Relaxed structures from a DFT study of P at the Σ27 (115)[1-10] symmetric tilt grain boundary in fcc Cu

They can include metastable forms and reference structures, such as a clean host or a free molecule. Learned potentials proposed many of the starting structures, and made any amorphous part.

A periodic cell (215 Cu and 1 P atoms), relaxed in r2SCAN with the first 30 atoms held:
216
Lattice="7.5851 0 0 0 13.1378 0 0 0 24.9664" pbc="T T T"
Cu 0 7.559 0.283
Cu 2.528 7.559 0.283
Cu 5.057 7.559 0.283
Cu 1.264 2.945 0.716
Cu 3.793 2.945 0.716
Cu 6.321 2.945 0.716
Cu 1.264 5.498 1.005
Cu 3.793 5.498 1.005
Cu 6.321 5.498 1.005
Cu 0 10.713 0.956
Cu 2.528 10.713 0.956
Cu 5.057 10.713 0.956
Cu 1.264 12.79 1.396
Cu 3.793 12.79 1.396
Cu 6.321 12.79 1.396
Cu 1.264 6.221 23.57
Cu 3.793 6.221 23.57
Cu 6.321 6.221 23.57
Cu 0 4.144 24.01
Cu 2.528 4.144 24.01
Cu 5.057 4.144 24.01
Cu 1.264 12.067 23.961
Cu 3.793 12.067 23.961
Cu 6.321 12.067 23.961
Cu 1.264 9.514 24.25
Cu 3.793 9.514 24.25
Cu 6.321 9.514 24.25
Cu 0 0.99 24.683
Cu 2.528 0.99 24.683
Cu 5.057 0.99 24.683
Cu 1.261 8.72 2.038
Cu 3.79 8.719 2.037
Cu 6.319 8.72 2.037
Cu 0.005 1.588 2.286
Cu 2.533 1.591 2.288
Cu 5.06 1.591 2.289
Cu 2.528 4.085 2.631
Cu 5.054 4.085 2.631
Cu 7.583 4.085 2.631
Cu 2.523 6.68 3.002
Cu 5.051 6.68 3.001
Cu 7.579 6.679 3.003
Cu 1.263 10.973 3.09
Cu 3.791 10.973 3.089
Cu 6.319 10.973 3.09
Cu 1.268 0.129 3.818
Cu 3.795 0.132 3.818
Cu 6.323 0.129 3.817
Cu 1.262 2.538 4.234
Cu 3.791 2.541 4.241
Cu 6.32 2.538 4.234
Cu 2.524 9.146 4.178
Cu 5.049 9.146 4.178
Cu 7.579 9.147 4.179
Cu 1.261 4.976 4.593
Cu 3.786 4.978 4.598
Cu 6.313 4.976 4.591
Cu 1.254 7.34 5.23
Cu 3.78 7.336 5.239
Cu 6.306 7.34 5.23
Cu 2.526 11.626 5.166
Cu 5.051 11.626 5.165
Cu 7.581 11.627 5.167
Cu 2.521 0.899 5.817
Cu 5.054 0.899 5.817
Cu 7.58 0.898 5.817
Cu 2.514 3.285 6.242
Cu 5.054 3.286 6.242
Cu 7.576 3.287 6.236
Cu 1.255 9.864 6.25
Cu 3.783 9.858 6.254
Cu 6.31 9.866 6.251
Cu 7.57 5.681 6.637
Cu 2.511 5.672 6.661
Cu 5.046 5.672 6.662
Cu 2.508 8.085 7.322
Cu 5.046 8.086 7.323
Cu 7.569 8.093 7.317
Cu 1.256 12.373 7.253
Cu 3.784 12.372 7.251
Cu 6.311 12.375 7.255
Cu 1.25 1.596 7.885
Cu 3.779 1.588 7.877
Cu 6.309 1.595 7.888
Cu 1.245 4.035 8.243
Cu 3.776 4.027 8.233
Cu 6.307 4.033 8.246
Cu 2.515 10.571 8.329
Cu 5.041 10.572 8.33
Cu 7.571 10.577 8.329
Cu 1.244 6.445 8.661
Cu 3.775 6.446 8.657
Cu 6.308 6.442 8.661
Cu 1.244 8.737 9.405
Cu 3.772 8.731 9.405
Cu 6.302 8.736 9.404
Cu 2.515 13.021 9.497
Cu 5.039 13.021 9.496
Cu 7.57 13.048 9.501
Cu 2.524 2.473 9.844
Cu 5.027 2.468 9.845
Cu 7.569 2.501 9.85
Cu 2.524 4.982 10.175
Cu 5.016 4.98 10.176
P 7.57 5 10.161
Cu 1.247 10.982 10.473
Cu 3.777 10.969 10.479
Cu 6.309 10.984 10.471
Cu 1.234 6.879 11.099
Cu 3.774 6.904 11.1
Cu 6.311 6.876 11.098
Cu 1.249 1.108 11.488
Cu 3.776 1.093 11.488
Cu 6.305 1.107 11.485
Cu 2.5 8.965 11.54
Cu 5.044 8.966 11.539
Cu 7.563 8.973 11.54
Cu 1.225 3.684 11.747
Cu 6.315 3.684 11.746
Cu 3.77 3.647 11.761
Cu 2.512 12.181 12.197
Cu 5.043 12.182 12.197
Cu 7.569 12.185 12.197
Cu 2.519 5.59 12.809
Cu 5.03 5.59 12.809
Cu 7.567 5.613 12.863
Cu 1.241 10.222 13.183
Cu 3.77 10.214 13.178
Cu 6.299 10.222 13.185
Cu 2.495 2.477 13.432
Cu 5.046 2.477 13.431
Cu 7.563 2.47 13.44
Cu 1.252 7.667 13.491
Cu 3.777 7.659 13.5
Cu 6.301 7.666 13.49
Cu 1.247 0.382 13.88
Cu 3.776 0.389 13.875
Cu 6.304 0.382 13.879
Cu 1.253 4.438 14.561
Cu 3.776 4.445 14.565
Cu 6.299 4.44 14.562
Cu 2.508 11.575 14.759
Cu 5.031 11.574 14.759
Cu 7.562 11.572 14.763
Cu 2.512 9.084 15.112
Cu 5.041 9.081 15.113
Cu 7.568 9.081 15.113
Cu 2.517 6.492 15.496
Cu 5.043 6.492 15.495
Cu 7.573 6.49 15.494
Cu 1.243 2.179 15.578
Cu 3.772 2.186 15.566
Cu 6.3 2.18 15.578
Cu 1.24 13.023 16.299
Cu 3.767 13.029 16.297
Cu 6.295 13.024 16.299
Cu 2.514 4.001 16.687
Cu 5.043 4.001 16.688
Cu 7.571 4.001 16.685
Cu 1.25 10.62 16.716
Cu 3.777 10.621 16.714
Cu 6.305 10.62 16.716
Cu 1.254 8.186 17.082
Cu 3.782 8.188 17.084
Cu 6.311 8.186 17.083
Cu 2.511 1.524 17.652
Cu 5.037 1.525 17.652
Cu 7.566 1.521 17.655
Cu 1.258 5.823 17.715
Cu 3.786 5.824 17.718
Cu 6.314 5.823 17.715
Cu 2.513 12.249 18.298
Cu 7.569 12.249 18.299
Cu 5.04 12.251 18.298
Cu 1.253 3.283 18.746
Cu 3.783 3.285 18.744
Cu 6.312 3.283 18.746
Cu 2.521 9.867 18.721
Cu 5.049 9.867 18.721
Cu 7.578 9.865 18.721
Cu 2.526 7.482 19.148
Cu 5.055 7.481 19.148
Cu 7.583 7.48 19.147
Cu 1.252 0.768 19.734
Cu 3.78 0.768 19.736
Cu 6.306 0.768 19.735
Cu 2.526 5.066 19.795
Cu 5.056 5.065 19.796
Cu 7.584 5.066 19.796
Cu 1.256 11.547 20.363
Cu 3.784 11.547 20.363
Cu 6.312 11.547 20.363
Cu 1.263 9.113 20.727
Cu 3.791 9.113 20.726
Cu 6.32 9.113 20.726
Cu 2.523 2.571 20.804
Cu 5.051 2.571 20.804
Cu 7.58 2.568 20.806
Cu 1.27 6.703 21.146
Cu 3.798 6.703 21.145
Cu 6.327 6.702 21.146
Cu 1.265 4.407 21.875
Cu 3.793 4.409 21.875
Cu 6.322 4.407 21.876
Cu 2.521 0.108 21.966
Cu 5.049 0.108 21.966
Cu 7.578 0.109 21.964
Cu 2.526 10.656 22.331
Cu 5.053 10.656 22.331
Cu 7.583 10.656 22.331
Cu 0.005 8.161 22.676
Cu 2.533 8.161 22.676
Cu 5.062 8.161 22.676
Cu 1.262 2.15 22.937
Cu 3.789 2.151 22.936
Cu 6.318 2.15 22.936

A periodic cell (215 Cu and 1 P atoms), relaxed in r2SCAN with the first 30 atoms held:
216
Lattice="7.5851 0 0 0 13.1378 0 0 0 24.9664" pbc="T T T"
Cu 0 7.559 0.283
Cu 2.528 7.559 0.283
Cu 5.057 7.559 0.283
Cu 1.264 2.945 0.716
Cu 3.793 2.945 0.716
Cu 6.321 2.945 0.716
Cu 1.264 5.498 1.005
Cu 3.793 5.498 1.005
Cu 6.321 5.498 1.005
Cu 0 10.713 0.956
Cu 2.528 10.713 0.956
Cu 5.057 10.713 0.956
Cu 1.264 12.79 1.396
Cu 3.793 12.79 1.396
Cu 6.321 12.79 1.396
Cu 1.264 6.221 23.57
Cu 3.793 6.221 23.57
Cu 6.321 6.221 23.57
Cu 0 4.144 24.01
Cu 2.528 4.144 24.01
Cu 5.057 4.144 24.01
Cu 1.264 12.067 23.961
Cu 3.793 12.067 23.961
Cu 6.321 12.067 23.961
Cu 1.264 9.514 24.25
Cu 3.793 9.514 24.25
Cu 6.321 9.514 24.25
Cu 0 0.99 24.683
Cu 2.528 0.99 24.683
Cu 5.057 0.99 24.683
Cu 1.262 8.719 2.032
Cu 3.792 8.718 2.035
Cu 6.318 8.718 2.036
Cu 0.002 1.593 2.288
Cu 2.53 1.592 2.288
Cu 5.059 1.592 2.289
Cu 2.526 4.091 2.635
Cu 5.055 4.092 2.633
Cu 7.582 4.092 2.635
Cu 2.523 6.68 3.004
Cu 5.051 6.679 3.01
Cu 7.58 6.681 3.005
Cu 1.263 10.972 3.088
Cu 3.791 10.972 3.086
Cu 6.32 10.972 3.087
Cu 1.264 0.133 3.817
Cu 3.792 0.132 3.815
Cu 6.321 0.132 3.816
Cu 1.26 2.548 4.235
Cu 3.789 2.547 4.235
Cu 6.316 2.548 4.235
Cu 2.523 9.14 4.17
Cu 5.051 9.142 4.178
Cu 7.58 9.14 4.169
Cu 1.257 4.983 4.605
Cu 3.784 4.978 4.606
Cu 6.314 4.979 4.606
Cu 1.253 7.341 5.242
Cu 3.778 7.336 5.238
Cu 6.313 7.336 5.239
Cu 2.526 11.629 5.159
Cu 5.052 11.625 5.158
Cu 7.578 11.629 5.158
Cu 2.525 0.918 5.806
Cu 5.05 0.906 5.811
Cu 7.574 0.919 5.806
Cu 2.515 3.296 6.247
Cu 5.045 3.287 6.248
Cu 7.575 3.298 6.246
Cu 1.254 9.862 6.237
Cu 3.778 9.86 6.244
Cu 6.316 9.86 6.242
Cu 2.512 5.682 6.674
Cu 5.043 5.672 6.67
Cu 7.573 5.683 6.674
Cu 1.253 12.403 7.206
Cu 3.782 12.386 7.234
Cu 6.31 12.387 7.235
Cu 2.508 8.099 7.328
Cu 5.04 8.084 7.307
Cu 7.571 8.099 7.33
Cu 1.251 1.611 7.88
Cu 3.779 1.602 7.883
Cu 6.309 1.605 7.883
Cu 3.773 4.038 8.255
Cu 6.304 4.04 8.254
Cu 1.246 4.055 8.252
Cu 2.512 10.591 8.302
Cu 5.042 10.574 8.295
Cu 7.572 10.593 8.303
Cu 3.773 6.447 8.668
Cu 6.3 6.447 8.668
Cu 1.244 6.474 8.684
Cu 3.787 8.734 9.388
Cu 6.286 8.733 9.39
Cu 1.243 8.779 9.42
Cu 5.043 13.04 9.474
Cu 2.513 13.058 9.473
Cu 7.572 13.056 9.474
Cu 2.511 2.49 9.853
Cu 5.04 2.495 9.854
Cu 7.571 2.492 9.853
Cu 2.505 4.99 10.203
Cu 5.035 4.996 10.205
Cu 7.563 4.992 10.203
P 1.249 10.998 10.399
Cu 3.786 10.992 10.427
Cu 6.296 10.992 10.426
Cu 1.245 6.935 11.101
Cu 3.769 6.935 11.091
Cu 6.303 6.937 11.091
Cu 1.25 1.125 11.505
Cu 3.777 1.07 11.474
Cu 6.307 1.071 11.477
Cu 2.513 9.011 11.545
Cu 5.036 9.016 11.531
Cu 7.559 9.007 11.547
Cu 3.772 3.63 11.771
Cu 6.297 3.632 11.773
Cu 1.241 3.652 11.779
Cu 0.006 12.114 12.159
Cu 2.492 12.115 12.158
Cu 5.042 12.136 12.193
Cu 2.514 5.589 12.77
Cu 5.037 5.595 12.768
Cu 7.562 5.591 12.77
Cu 3.776 10.192 13.228
Cu 6.295 10.192 13.228
Cu 1.244 10.151 13.277
Cu 2.506 2.433 13.441
Cu 5.034 2.422 13.437
Cu 7.563 2.433 13.442
Cu 1.249 7.632 13.509
Cu 3.777 7.652 13.494
Cu 6.307 7.652 13.493
Cu 1.248 0.342 13.862
Cu 3.764 0.337 13.852
Cu 6.316 0.336 13.853
Cu 1.246 4.429 14.519
Cu 3.775 4.423 14.517
Cu 6.301 4.422 14.516
Cu 2.508 11.556 14.775
Cu 5.035 11.559 14.783
Cu 7.564 11.556 14.774
Cu 2.52 9.046 15.142
Cu 7.563 9.046 15.141
Cu 5.042 9.053 15.139
Cu 2.517 6.46 15.497
Cu 5.043 6.467 15.486
Cu 7.569 6.46 15.497
Cu 1.244 2.165 15.566
Cu 3.772 2.161 15.562
Cu 6.301 2.161 15.563
Cu 1.24 13.016 16.3
Cu 3.767 13.016 16.298
Cu 6.299 13.016 16.297
Cu 2.516 3.995 16.655
Cu 5.043 3.994 16.652
Cu 7.571 3.995 16.655
Cu 1.25 10.605 16.723
Cu 3.777 10.606 16.727
Cu 6.307 10.606 16.726
Cu 1.254 8.163 17.097
Cu 3.783 8.165 17.101
Cu 6.311 8.165 17.099
Cu 2.511 1.517 17.648
Cu 5.039 1.518 17.646
Cu 7.567 1.517 17.648
Cu 1.258 5.801 17.722
Cu 3.788 5.802 17.72
Cu 6.313 5.802 17.72
Cu 2.513 12.241 18.299
Cu 5.042 12.244 18.298
Cu 7.569 12.241 18.299
Cu 1.255 3.284 18.726
Cu 3.784 3.286 18.725
Cu 6.311 3.286 18.725
Cu 2.519 9.855 18.73
Cu 5.049 9.857 18.728
Cu 7.577 9.854 18.728
Cu 2.526 7.466 19.155
Cu 5.056 7.468 19.155
Cu 7.583 7.466 19.155
Cu 1.252 0.764 19.729
Cu 3.78 0.765 19.729
Cu 6.309 0.764 19.731
Cu 2.527 5.053 19.802
Cu 5.055 5.054 19.802
Cu 7.584 5.053 19.802
Cu 1.256 11.542 20.364
Cu 3.785 11.543 20.363
Cu 6.313 11.543 20.364
Cu 1.263 9.105 20.732
Cu 3.792 9.107 20.731
Cu 6.32 9.106 20.731
Cu 2.523 2.57 20.793
Cu 5.051 2.57 20.792
Cu 7.579 2.57 20.793
Cu 3.799 6.696 21.149
Cu 1.271 6.695 21.151
Cu 6.327 6.695 21.15
Cu 1.264 4.401 21.879
Cu 3.792 4.401 21.879
Cu 6.319 4.401 21.879
Cu 2.522 0.105 21.962
Cu 5.051 0.106 21.96
Cu 7.579 0.106 21.962
Cu 2.526 10.655 22.331
Cu 5.055 10.655 22.332
Cu 7.583 10.655 22.331
Cu 0.004 8.158 22.678
Cu 2.533 8.158 22.679
Cu 5.061 8.158 22.679
Cu 1.262 2.146 22.93
Cu 3.791 2.146 22.93
Cu 6.319 2.146 22.93

A periodic cell (215 Cu and 1 P atoms), relaxed in r2SCAN with the first 30 atoms held:
216
Lattice="7.5851 0 0 0 13.1378 0 0 0 24.9664" pbc="T T T"
Cu 0 7.559 0.283
Cu 2.528 7.559 0.283
Cu 5.057 7.559 0.283
Cu 1.264 2.945 0.716
Cu 3.793 2.945 0.716
Cu 6.321 2.945 0.716
Cu 1.264 5.498 1.005
Cu 3.793 5.498 1.005
Cu 6.321 5.498 1.005
Cu 0 10.713 0.956
Cu 2.528 10.713 0.956
Cu 5.057 10.713 0.956
Cu 1.264 12.79 1.396
Cu 3.793 12.79 1.396
Cu 6.321 12.79 1.396
Cu 1.264 6.221 23.57
Cu 3.793 6.221 23.57
Cu 6.321 6.221 23.57
Cu 0 4.144 24.01
Cu 2.528 4.144 24.01
Cu 5.057 4.144 24.01
Cu 1.264 12.067 23.961
Cu 3.793 12.067 23.961
Cu 6.321 12.067 23.961
Cu 1.264 9.514 24.25
Cu 3.793 9.514 24.25
Cu 6.321 9.514 24.25
Cu 0 0.99 24.683
Cu 2.528 0.99 24.683
Cu 5.057 0.99 24.683
Cu 1.262 8.724 2.019
Cu 3.79 8.724 2.022
Cu 6.319 8.725 2.019
Cu 0.003 1.593 2.289
Cu 2.532 1.594 2.289
Cu 5.06 1.594 2.29
Cu 2.526 4.094 2.635
Cu 5.054 4.094 2.635
Cu 7.582 4.093 2.635
Cu 2.521 6.682 3
Cu 5.051 6.681 2.998
Cu 7.578 6.682 3
Cu 1.263 10.976 3.095
Cu 3.79 10.978 3.093
Cu 6.319 10.976 3.094
Cu 1.268 0.134 3.815
Cu 3.794 0.137 3.819
Cu 6.321 0.135 3.815
Cu 2.521 9.131 4.145
Cu 5.052 9.131 4.146
Cu 7.579 9.13 4.145
Cu 3.789 2.549 4.24
Cu 1.262 2.551 4.236
Cu 6.317 2.552 4.236
Cu 1.255 4.981 4.609
Cu 3.784 4.982 4.607
Cu 6.313 4.983 4.608
Cu 1.251 7.338 5.232
Cu 3.779 7.336 5.232
Cu 6.307 7.339 5.232
Cu 2.528 11.638 5.172
Cu 5.052 11.637 5.171
Cu 7.582 11.637 5.172
Cu 2.521 0.917 5.814
Cu 5.051 0.918 5.814
Cu 7.578 0.92 5.798
Cu 2.518 3.303 6.249
Cu 5.047 3.306 6.248
Cu 1.257 9.843 6.196
Cu 3.782 9.84 6.196
Cu 6.308 9.842 6.197
Cu 7.576 3.3 6.253
Cu 2.51 5.684 6.679
Cu 5.042 5.686 6.678
Cu 7.569 5.684 6.676
Cu 1.254 12.393 7.237
Cu 6.312 12.394 7.239
Cu 2.512 8.093 7.314
Cu 5.039 8.093 7.314
Cu 7.568 8.088 7.31
Cu 3.784 12.406 7.254
Cu 1.258 1.639 7.865
Cu 3.78 1.636 7.882
Cu 6.301 1.64 7.862
Cu 7.57 10.524 8.225
Cu 1.246 4.056 8.27
Cu 3.776 4.07 8.26
Cu 6.306 4.058 8.267
Cu 2.519 10.565 8.252
Cu 5.036 10.562 8.254
Cu 1.242 6.465 8.681
Cu 3.772 6.471 8.682
Cu 6.301 6.467 8.681
Cu 1.246 8.768 9.387
Cu 3.773 8.768 9.387
Cu 6.299 8.77 9.387
Cu 5.055 13.087 9.45
Cu 2.505 13.087 9.451
P 7.565 13.114 9.558
Cu 2.523 2.531 9.868
Cu 5.027 2.527 9.868
Cu 7.568 2.503 9.868
Cu 2.508 5.024 10.223
Cu 5.033 5.024 10.223
Cu 7.562 5.01 10.221
Cu 1.239 11.068 10.37
Cu 3.775 11.056 10.382
Cu 6.314 11.065 10.372
Cu 1.241 6.978 11.101
Cu 3.773 6.986 11.103
Cu 6.304 6.979 11.099
Cu 1.254 1.061 11.493
Cu 3.777 1.057 11.474
Cu 6.3 1.06 11.495
Cu 2.503 9.086 11.501
Cu 5.04 9.088 11.501
Cu 7.564 9.09 11.501
Cu 1.242 3.64 11.781
Cu 3.769 3.644 11.79
Cu 6.296 3.64 11.783
Cu 2.514 12.107 12.212
Cu 5.034 12.107 12.213
Cu 7.568 12.086 12.252
Cu 2.509 5.611 12.766
Cu 5.038 5.611 12.766
Cu 7.566 5.606 12.764
Cu 1.245 10.171 13.248
Cu 3.77 10.175 13.245
Cu 6.296 10.172 13.248
Cu 2.503 2.409 13.43
Cu 5.035 2.408 13.43
Cu 7.561 2.407 13.429
Cu 1.247 7.653 13.501
Cu 3.776 7.659 13.499
Cu 6.306 7.656 13.497
Cu 1.246 0.334 13.883
Cu 3.773 0.336 13.877
Cu 6.3 0.334 13.883
Cu 1.245 4.416 14.499
Cu 3.774 4.412 14.497
Cu 6.303 4.416 14.501
Cu 2.508 11.546 14.795
Cu 5.032 11.546 14.795
Cu 7.563 11.545 14.8
Cu 2.511 9.045 15.149
Cu 5.042 9.044 15.148
Cu 7.569 9.043 15.148
Cu 2.516 6.455 15.489
Cu 5.043 6.454 15.488
Cu 7.572 6.456 15.493
Cu 1.241 2.166 15.566
Cu 3.77 2.164 15.563
Cu 6.299 2.166 15.566
Cu 1.243 13.014 16.312
Cu 3.77 13.014 16.309
Cu 6.298 13.014 16.312
Cu 2.515 4.001 16.642
Cu 5.042 4.001 16.643
Cu 7.571 4.002 16.646
Cu 1.249 10.6 16.739
Cu 3.777 10.6 16.74
Cu 6.304 10.6 16.738
Cu 1.253 8.159 17.103
Cu 3.782 8.159 17.102
Cu 6.309 8.159 17.104
Cu 2.512 1.521 17.649
Cu 5.039 1.521 17.648
Cu 7.568 1.519 17.649
Cu 1.258 5.8 17.723
Cu 3.786 5.801 17.724
Cu 6.314 5.8 17.724
Cu 2.514 12.242 18.308
Cu 5.04 12.242 18.308
Cu 7.57 12.24 18.308
Cu 1.256 3.291 18.718
Cu 3.784 3.292 18.718
Cu 6.312 3.29 18.718
Cu 2.519 9.853 18.738
Cu 5.048 9.853 18.738
Cu 7.576 9.851 18.736
Cu 2.526 7.465 19.158
Cu 5.054 7.466 19.159
Cu 7.583 7.464 19.158
Cu 1.252 0.766 19.731
Cu 3.78 0.767 19.732
Cu 6.308 0.766 19.731
Cu 2.527 5.053 19.805
Cu 5.056 5.053 19.805
Cu 7.584 5.052 19.805
Cu 1.256 11.543 20.37
Cu 3.785 11.543 20.371
Cu 6.313 11.543 20.369
Cu 1.262 9.105 20.736
Cu 3.79 9.105 20.736
Cu 6.32 9.105 20.736
Cu 2.523 2.574 20.789
Cu 5.052 2.574 20.788
Cu 7.58 2.574 20.788
Cu 1.27 6.695 21.152
Cu 3.798 6.695 21.152
Cu 6.327 6.695 21.152
Cu 1.265 4.402 21.881
Cu 3.793 4.402 21.88
Cu 6.321 4.401 21.881
Cu 2.523 0.107 21.962
Cu 5.051 0.106 21.962
Cu 7.579 0.107 21.963
Cu 2.525 10.653 22.335
Cu 5.055 10.653 22.335
Cu 7.583 10.654 22.335
Cu 0.005 8.158 22.68
Cu 2.533 8.157 22.68
Cu 5.061 8.157 22.68
Cu 1.262 2.146 22.928
Cu 3.791 2.147 22.929
Cu 6.319 2.146 22.927

A periodic cell (216 Cu and 1 P atoms), relaxed in r2SCAN with the first 30 atoms held:
217
Lattice="7.5851 0 0 0 13.1378 0 0 0 24.9664" pbc="T T T"
Cu 0 7.559 0.283
Cu 2.528 7.559 0.283
Cu 5.057 7.559 0.283
Cu 1.264 2.945 0.716
Cu 3.793 2.945 0.716
Cu 6.321 2.945 0.716
Cu 1.264 5.498 1.005
Cu 3.793 5.498 1.005
Cu 6.321 5.498 1.005
Cu 0 10.713 0.956
Cu 2.528 10.713 0.956
Cu 5.057 10.713 0.956
Cu 1.264 12.79 1.396
Cu 3.793 12.79 1.396
Cu 6.321 12.79 1.396
Cu 1.264 6.221 23.57
Cu 3.793 6.221 23.57
Cu 6.321 6.221 23.57
Cu 0 4.144 24.01
Cu 2.528 4.144 24.01
Cu 5.057 4.144 24.01
Cu 1.264 12.067 23.961
Cu 3.793 12.067 23.961
Cu 6.321 12.067 23.961
Cu 1.264 9.514 24.25
Cu 3.793 9.514 24.25
Cu 6.321 9.514 24.25
Cu 0 0.99 24.683
Cu 2.528 0.99 24.683
Cu 5.057 0.99 24.683
Cu 1.262 8.688 2.018
Cu 3.791 8.688 2.015
Cu 6.32 8.689 2.018
Cu 0.003 1.588 2.282
Cu 2.532 1.587 2.283
Cu 5.06 1.586 2.283
Cu 2.527 4.087 2.641
Cu 5.055 4.087 2.641
Cu 7.583 4.088 2.639
Cu 2.524 6.657 3.024
Cu 5.051 6.657 3.025
Cu 7.58 6.659 3.026
Cu 1.264 10.92 3.046
Cu 3.792 10.921 3.045
Cu 6.32 10.922 3.046
Cu 1.265 0.087 3.778
Cu 3.794 0.087 3.782
Cu 6.324 0.087 3.78
Cu 2.525 9.074 4.142
Cu 5.051 9.074 4.141
Cu 7.58 9.078 4.145
Cu 1.261 2.522 4.22
Cu 3.791 2.522 4.222
Cu 6.32 2.522 4.221
Cu 1.257 4.957 4.626
Cu 3.786 4.957 4.628
Cu 6.315 4.958 4.626
Cu 2.524 11.53 5.064
Cu 5.056 11.53 5.064
Cu 7.583 11.53 5.068
Cu 1.253 7.305 5.283
Cu 3.782 7.304 5.288
Cu 6.309 7.305 5.283
Cu 2.518 0.857 5.735
Cu 5.056 0.858 5.735
Cu 7.581 0.856 5.738
Cu 2.515 3.26 6.228
Cu 5.052 3.261 6.228
Cu 7.576 3.257 6.23
Cu 1.258 9.772 6.209
Cu 3.784 9.774 6.206
Cu 6.31 9.773 6.21
Cu 2.511 5.64 6.716
Cu 5.045 5.641 6.718
Cu 7.571 5.638 6.715
Cu 3.785 12.257 7.047
Cu 1.258 12.254 7.061
Cu 6.311 12.254 7.059
Cu 2.514 8.047 7.386
Cu 5.039 8.047 7.386
Cu 7.569 8.043 7.385
Cu 3.78 1.556 7.74
Cu 1.25 1.535 7.769
Cu 6.311 1.537 7.767
Cu 3.776 3.999 8.244
Cu 1.242 3.977 8.265
Cu 6.309 3.978 8.265
Cu 2.516 10.492 8.285
Cu 5.041 10.493 8.285
Cu 7.571 10.481 8.283
Cu 1.244 6.396 8.736
Cu 3.771 6.404 8.746
Cu 6.298 6.398 8.737
Cu 2.552 12.885 9.105
Cu 5.006 12.885 9.106
Cu 7.57 12.861 9.105
Cu 1.247 8.708 9.474
Cu 3.773 8.719 9.478
Cu 6.298 8.711 9.473
Cu 2.524 2.359 9.732
Cu 5.028 2.356 9.732
Cu 7.567 2.325 9.764
Cu 2.509 4.89 10.238
Cu 5.03 4.89 10.239
Cu 7.561 4.906 10.24
Cu 3.776 11.033 10.449
Cu 1.25 11.024 10.454
Cu 6.301 11.025 10.457
Cu 1.363 0.527 10.983
Cu 6.189 0.526 10.99
Cu 3.776 0.728 11.185
Cu 1.252 6.876 11.168
Cu 3.777 6.878 11.171
Cu 6.298 6.877 11.168
Cu 2.508 8.983 11.6
Cu 5.036 8.986 11.6
Cu 7.565 8.985 11.595
Cu 3.769 3.305 11.668
Cu 1.273 3.391 11.686
Cu 6.265 3.378 11.683
P 7.575 1.58 12.311
Cu 2.537 12.029 12.348
Cu 5.01 12.028 12.349
Cu 7.567 12.066 12.346
Cu 2.516 5.362 12.729
Cu 5.04 5.36 12.731
Cu 7.569 5.428 12.753
Cu 1.238 10.13 13.307
Cu 3.77 10.095 13.327
Cu 6.305 10.133 13.308
Cu 1.254 7.522 13.606
Cu 3.776 7.483 13.609
Cu 6.299 7.528 13.603
Cu 2.524 2.899 13.713
Cu 5.016 2.899 13.713
Cu 3.779 0.633 13.778
Cu 7.561 3.121 13.848
Cu 1.316 0.585 13.873
Cu 6.242 0.59 13.875
Cu 3.776 4.814 14.79
Cu 1.281 4.876 14.814
Cu 6.27 4.877 14.819
Cu 2.509 11.675 14.768
Cu 5.037 11.677 14.768
Cu 7.564 11.669 14.782
Cu 2.509 9.127 15.2
Cu 5.043 9.132 15.199
Cu 7.568 9.135 15.197
Cu 1.266 2.33 15.725
Cu 3.773 2.326 15.69
Cu 6.277 2.332 15.726
Cu 7.572 6.733 15.743
Cu 2.528 6.725 15.759
Cu 5.029 6.73 15.758
Cu 3.772 0.011 16.258
Cu 6.295 -0.001 16.293
Cu 1.246 13.136 16.292
Cu 1.251 10.735 16.744
Cu 3.778 10.745 16.735
Cu 6.304 10.736 16.744
Cu 2.525 4.114 16.838
Cu 5.031 4.114 16.84
Cu 7.572 4.11 16.804
Cu 1.254 8.349 17.228
Cu 6.311 8.349 17.228
Cu 3.782 8.358 17.235
Cu 2.519 1.579 17.723
Cu 5.032 1.578 17.724
Cu 7.569 1.577 17.718
Cu 1.255 5.938 17.82
Cu 3.785 5.946 17.837
Cu 6.315 5.938 17.82
Cu 2.521 12.335 18.305
Cu 5.036 12.334 18.306
Cu 7.571 12.33 18.305
Cu 1.253 3.318 18.825
Cu 3.783 3.314 18.843
Cu 6.314 3.318 18.825
Cu 2.521 9.975 18.781
Cu 5.05 9.975 18.781
Cu 7.578 9.969 18.781
Cu 2.523 7.573 19.235
Cu 5.056 7.573 19.235
Cu 7.582 7.571 19.234
Cu 1.253 0.805 19.778
Cu 3.78 0.805 19.79
Cu 6.308 0.805 19.778
Cu 2.524 5.112 19.834
Cu 5.057 5.112 19.833
Cu 7.583 5.112 19.831
Cu 1.259 11.601 20.388
Cu 3.786 11.6 20.394
Cu 6.314 11.6 20.388
Cu 1.264 9.164 20.772
Cu 3.792 9.163 20.768
Cu 6.32 9.165 20.771
Cu 2.52 2.587 20.859
Cu 5.054 2.587 20.858
Cu 7.58 2.587 20.854
Cu 1.269 6.731 21.175
Cu 3.797 6.731 21.175
Cu 6.327 6.731 21.175
Cu 1.262 4.429 21.886
Cu 3.792 4.428 21.886
Cu 6.321 4.428 21.886
Cu 2.521 0.134 22.003
Cu 5.051 0.133 22.001
Cu 7.579 0.134 21.997
Cu 2.527 10.678 22.348
Cu 5.055 10.678 22.348
Cu 7.583 10.68 22.347
Cu 0.004 8.171 22.692
Cu 2.533 8.171 22.693
Cu 5.06 8.171 22.692
Cu 1.26 2.17 22.965
Cu 3.79 2.171 22.966
Cu 6.319 2.17 22.965
